r2SCAN meta-GGA run on tetragonal VTi₂CN₂ (space group I4mm, No. 107) finished: D(E) averaged from about 0.4 eV below to about 0.4 eV above EF = 0.471 states/eV per atom
r2SCAN+SOC run on tetragonal strontium cadmium germanide (SrCd₂Ge₂) (space group I4/mmm, No. 139), neutral Cd_Ge defect, 25 atoms per supercell finished: D(E) averaged from about 0.4 eV below to about 0.4 eV above EF = 0.272 states/eV per atom
r2SCAN meta-GGA run on YAuAgAl (space group F-43m), neutral Y-on-Au antisite, 32-atom cell finished: D(E) averaged from about 0.4 eV below to about 0.4 eV above EF = 0.369 states/eV per atom
r2SCAN meta-GGA run on rhombohedral scandium hafnium nitride (Sc₃Hf₅N₈) (space group R-3m, No. 166), neutral Sc_Hf defect (site 2 of 3), 32 atoms per supercell finished: D(E) averaged from about 0.4 eV below to about 0.4 eV above EF = 0.234 states/eV per atom
HSE06 hybrid DFT run on BaSrGa2Al2 (space group P4mm), neutral H interstitial, 24-atom cell finished: D(E) averaged from about 0.4 eV below to about 0.4 eV above EF = 0.245 states/eV per atom
HISS run on cubic NbWCo₄ intermetallic (space group F-43m, No. 216) finished: D(E) averaged from about 0.4 eV below to about 0.4 eV above EF = 0.444 states/eV per atom, spin polarisation in the vicinity of the Fermi level = 25.26 %, largest on-site spin moment = 1.994 Bohr magnetons
DFT (PBEsol) run on tetragonal RuNi₃Al₄ intermetallic (space group P4/mmm, No. 123), Pt_Ni defect (next to 8 Al and 6 Ni), 1 in every 12 substituted finished: D(E) averaged from about 0.4 eV below to about 0.4 eV above EF = 0.438 states/eV per atom
DFT-LDA run on triclinic Y₆Ge₂SnSe₃ (space group P-1, No. 2), Sb_Ge defect, 1 in every 6 substituted finished: D(E) averaged from about 0.4 eV below to about 0.4 eV above EF = 0.249 states/eV per atom
DFT (PBEsol) run on Ti3Bi (space group C2), neutral Bi-on-Ti antisite (14-fold site), 32-atom cell finished: D(E) averaged from about 0.4 eV below to about 0.4 eV above EF = 1.047 states/eV per atom
HSEsol run on rhombohedral V₇Zn intermetallic (space group R-3m, No. 166), neutral Va_V defect (next to 13 V and 1 Zn), 32 atoms per supercell finished: D(E) averaged from about 0.4 eV below to about 0.4 eV above EF = 0.837 states/eV per atom
mBEEF run on cubic Mo₃Ni intermetallic (space group Pm-3n, No. 223), Ta_Mo defect, 1 in every 24 substituted finished: D(E) averaged from about 0.4 eV below to about 0.4 eV above EF = 1.059 states/eV per atom
r2SCAN+D3(BJ) run on triclinic VHf₂S₃Se₃ (space group P1, No. 1), neutral Va_Se defect (site 2 of 3), 36 atoms per supercell finished: D(E) averaged from about 0.4 eV below to about 0.4 eV above EF = 0.203 states/eV per atom, spin polarisation in the vicinity of the Fermi level = 95.29 %, net μ_spin per cell = 6 Bohr magnetons, largest on-site spin moment = 1.850 Bohr magnetons
HSE06 hybrid DFT run on orthorhombic tantalum silicide (Ta₅Si₃) (space group Fmmm, No. 69), Sb_Ta defect (4-fold site), 1 in every 20 substituted finished: D(E) averaged from about 0.4 eV below to about 0.4 eV above EF = 0.315 states/eV per atom
DFT (PBEsol) run on Ba2PbRuO6 (space group I4/m), neutral O vacancy (6-fold site), 30-atom cell finished: D(E) averaged from about 0.4 eV below to about 0.4 eV above EF = 0.274 states/eV per atom, spin polarisation in the vicinity of the Fermi level = 26.74 %, net μ_spin per cell = 7.966 Bohr magnetons, largest on-site spin moment = 1.525 Bohr magnetons
r2SCAN meta-GGA run on rhombohedral Ba₃CaNi intermetallic (space group R-3m, No. 166), Fe_Ni defect, 1 in every 7 substituted finished: D(E) averaged from about 0.4 eV below to about 0.4 eV above EF = 0.819 states/eV per atom, spin polarisation in the vicinity of the Fermi level = -0.46 %, net μ_spin per cell = 1.33 Bohr magnetons, largest on-site spin moment = 2.846 Bohr magnetons
rev-vdW-DF2 run on monoclinic calcium copper germanide (Ca₂CuGe₂) (space group C2/m, No. 12), Hf_Ca defect (11-fold site), 1 in every 12 substituted finished: D(E) averaged from about 0.4 eV below to about 0.4 eV above EF = 0.304 states/eV per atom
rev-vdW-DF2 run on rhombohedral lanthanum bismuth sulfide (La₂BiS) (space group R-3m, No. 166) finished: D(E) averaged from about 0.4 eV below to about 0.4 eV above EF = 0.418 states/eV per atom
HSE12s run on tetragonal Pt₉ZnIn₂ intermetallic (space group P4/mmm, No. 123), Cd_In defect, 1 in every 4 substituted finished: D(E) averaged from about 0.4 eV below to about 0.4 eV above EF = 0.589 states/eV per atom
MGGAC run on monoclinic Re₂Mo₂S₅Te₃ (space group Pm, No. 6) finished: D(E) averaged from about 0.4 eV below to about 0.4 eV above EF = 0.395 states/eV per atom
BEEF-vdW run on tetragonal TiAl₃ intermetallic (space group I4/mmm, No. 139) finished: D(E) averaged from about 0.4 eV below to about 0.4 eV above EF = 0.391 states/eV per atom
r2SCAN meta-GGA run on monoclinic molybdenum rhenium tin sulfide (Mo₂ReSnS₈) (space group Cm, No. 8), vanadium substitutional on molybdenum, 1 in every 4 substituted finished: D(E) averaged from about 0.4 eV below to about 0.4 eV above EF = 0.194 states/eV per atom
HSE06 hybrid DFT run on monoclinic scandium manganese cobalt carbide (ScMnCo₂C) (space group P2/m, No. 10) finished: D(E) averaged from about 0.4 eV below to about 0.4 eV above EF = 0.193 states/eV per atom, spin polarisation in the vicinity of the Fermi level = 31.46 %, largest on-site spin moment = 3.130 Bohr magnetons
rVV10 run on monoclinic cadmium tin zinc oxide (CdSn₆ZnO₈) (space group Pm, No. 6) finished: D(E) averaged from about 0.4 eV below to about 0.4 eV above EF = 0.141 states/eV per atom
LAK run on tetragonal Y₆Pd₄MgGa intermetallic (space group I4/mmm, No. 139) finished: D(E) averaged from about 0.4 eV below to about 0.4 eV above EF = 0.604 states/eV per atom